Calculated properties

Within r2SCAN meta-GGA, HfScAl<sub>3</sub> (C2, #5) is found to have an avg. distance from Sc to its 13 NNs of 3.115 Å.